Computed values

[PBE+D3(BJ)] BiSbSeTe2 (space group P2_1/m, no. 11), +0.8% biaxial strain in the (010) plane: E_strained − E_unstrained = 0.847 meV/atom, average in-plane normal stress (+ tensile, − compressive) = 0.538 GPa
[PET-OMat-S (machine-learned potential)] Hf3Nb4 (space group Fmm2, no. 42), -1.5% uniaxial strain along [010]: E_strained − E_unstrained = 1.176 meV/atom, uniaxial stress (+ tensile, − compressive) = -1.232 GPa
[MACE-MPA-0 (machine-learned potential)] CaSrTi2O6 (space group Pmm2), +0.75% uniaxial strain along [100]: E_strained − E_unstrained = 0.432 meV/atom, uniaxial stress (+ tensile, − compressive) = 1.525 GPa
[rVV10] MoSeTe (space group P-6m2, no. 187), -3% biaxial strain in the (0001) plane: E_strained − E_unstrained = 23.15 meV/atom, average in-plane normal stress (+ tensile, − compressive) = -5.478 GPa
[SevenNet-0 (machine-learned potential)] ordered In0.75Ga0.25S, 2D form, -1% biaxial strain in its plane: E_strained − E_unstrained = 1.667 meV/atom, mean normal membrane stress (tension positive) = -0.852 N/m
[PBE] double perovskite Ba2MgWO6 (space group Fm-3m), -4.5% uniaxial strain along [001], other dimensions held: E_strained − E_unstrained = 21.24 meV/atom, uniaxial stress (+ tensile, − compressive) = -11.70 GPa
[PET-OMat-S (machine-learned potential)] Sc7InN8 (space group R-3m), +3.38% shear strain between [0001] and [1-100]: E_strained − E_unstrained = 4.820 meV/atom, τ_shear = 3.928 GPa
[rev-vdW-DF2] GeSb2Se2Te2 (space group R3m, no. 160), +1% uniaxial strain along [11-20]: E_strained − E_unstrained = 0.482 meV/atom, uniaxial stress (+ tensile, − compressive) = 0.546 GPa
[PBE] beta-Y2Si2O7 (space group C2/m), +1.5% uniaxial strain along [010], other dimensions held: E_strained − E_unstrained = 1.820 meV/atom, uniaxial stress (+ tensile, − compressive) = 2.888 GPa
[PET-OMat-S (machine-learned potential)] Ag2Cu3NiSn2 (space group Pm), -1.5% uniaxial strain along [010]: E_strained − E_unstrained = 0.879 meV/atom, uniaxial stress (+ tensile, − compressive) = -1.145 GPa
[PBEsol] ordered AlSe0.5S0.5, 2D form, +3% biaxial strain in its plane: E_strained − E_unstrained = 15.14 meV/atom, mean normal membrane stress (tension positive) = 2.689 N/m
[MACE-MPA-0 (machine-learned potential)] Ta3Al3C5 (space group P63/mmc), -1% uniaxial strain along [1-100]: E_strained − E_unstrained = 1.371 meV/atom, uniaxial stress (+ tensile, − compressive) = -3.912 GPa